Calculated properties

| Crystal | Space group | Theory | E_f [eV atom⁻¹] |
|---|---|---|---|
| Na4P2S7 | No. 8 | r2SCAN+rVV10 | -0.91 |